Computed values

| formula | symmetry | case | functional | remark | result |
|---|---|---|---|---|---|
| rhombohedral Ti3TaWC5 | R3m, no. 160 | - | MS-B86bl | - | DOS near EF (about ±0.4 eV) 0.285 states/eV per atom |
| CdZnSi2As4 | I-4 | - | hybrid DFT (HSE06) | - | electron effective mass m* 0.10 m_0 |
| V3CrAl2C2 | P3m1 | (11-20) surface, 4.3 Å film | DFT (PBEsol) | - | avg. NN distance rNN 2.079 Å; separation of the film's two opposite outermost atomic planes 2.930 Å; separation of the closest pair of atoms 1.879 Å |
| La9In3O2 | P-3m1 | neutral In interstitial, 28-atom cell, from the pure elements | r²SCAN+rVV10 | - | energy of formation 1.63 eV |
| Cs3TlCd2Ti2O8 | P-4 | - | hybrid DFT (HSE06) | doubtful: the cell and its end members may not have kept one structure | enthalpy of mixing ΔH_mix from the I-4 end members Cs2CdTiO4 and Tl2CdTiO4 1.938 meV atom⁻¹ |
| tetragonal BaCrNiAs2 | I-4m2, no. 119 | neutral arsenic-site vacancy, 25-atom cell, from the pure elements | DFT (r2SCAN) | doubtful | energy of formation 2.88 eV |
| tetragonal Ir5Co4 | I4/mmm, no. 139 | - | SOGGA | not the ground state | magnetic moment 0.71 Bohr magnetons per atom |
| tetragonal Cs2IrClBr5 | I4mm, no. 107 | - | DFT (PBEsol) | - | magnetic moment 0.11 Bohr magnetons per atom |